DFT-HSE06 gives ferrielectric CuInP2S6 a calculated band gap of 2.61 eV. DFT-r2SCAN gives Lu2HgS4 in Fd-3m a shear modulus of 25 GPa and a Young's modulus of 67 GPa.